Simulation summary

Formula & System & Functional & Remark & Result \\
\hline
low-density a-InGaZnO4 (ρ = 4.75 g/cm³) & In atom (with a share of the trapped electrons; neighbours O at 2.13, 2.20, 2.25 and 2.26 Å; nearest metal Zn at 2.61 Å; 2.6 Å from the defect) at interstitial H (charge -1; as a hydroxyl; nearest metals Zn at 2.3 Å, Ga at 2.3 Å, In at 2.6 Å, In at 2.8 Å and In at 2.8 Å) & HSE06 on r2SCAN geometries & such values missed their lab check, which had only other elements; a learned potential made the glass; it may ionize in a larger cell; metals trap two of the electrons, and in HSE06 such forms are almost never as stable as charge +1; includes a lasting rearrangement of the glass & quadrupole coupling C_Q of ¹¹⁵In -264 MHz; field-gradient asymmetry η 0.57 \\
F_O defect in a-In-Ga-Zn-O with a cation ratio of In:Ga:Zn = 1:4:1 & site: O, original coordination: 2 Ga (1.82, 1.83 Å) + 1 Zn (2.02 Å), Fermi level: CBM, reference states: ½F2 and ½O2 & DFT (r2SCAN) & a learned potential made the glass; not checked against measurements; one site in one model & formation energy (charge +1) -0.03 eV \\
TiO2(001) (anatase, hydroxylated, terminal OH at 4.7 nm⁻²) & N atom (in C11H24HfN3; bonded to 2 C and Hf; N-C 1.44 to 1.45 Å, N-Hf 2.01 Å) of reacted HfCp(NMe2)3 (turned into C11H24HfN3 (with H from the slab, on O)), adsorption density 0.78 nm⁻² & HSE06 ΔSCF on r2SCAN+rVV10 geometries & not checked against measurements; the real surface's full reconstruction is left out; other products may be lower & core-level N 1s binding-energy shift (relative to N bonded to 2 C and Hf in gaseous HfCp(NMe2)3) -0.25 eV \\
bare W(110) & ordered monolayer of the alkyne C12H5F17 (R-C≡CH → RCC* + ½ H2, R = 1H,1H,2H,2H-perfluorodecyl), 3.54 molecules per nm², 1 per cell & rev-vdW-DF2 & this kind of calculation missed its lab check; such tilts were far too large & tilt of the tails from the surface normal 29 degrees \\